Compound	Theory	Remark	Stretched Si-F bond length in the TS geometry (bond breaking) [Å]	Absolute value of the transition-state imaginary frequency, frozen slab [cm-1]	Q_ads^TS (Bader, net) [e]	Zero-point energy contribution to the forward activation barrier [eV]
bond scission in SiF2I2* yielding SiFI2* + F* on Si-terminated HfSi(210) (axes chosen so that b < c < a)	rev-vdW-DF2	it probably has a faster way to split	2.74	100	-1.26	-0.04
the reaction SiF2* → SiF* + F* on Si-terminated ZrSi2(021) (axes c < a < b)	rev-vdW-DF2	the barrier may be too low, as DFT didn't follow the whole path	2.25	136	-0.70	-0.03